Computed values

Within optB88-vdW, Hf2ZrSnO8 [Cm, #8] is found to have an E_f of -3.28 eV atom⁻¹.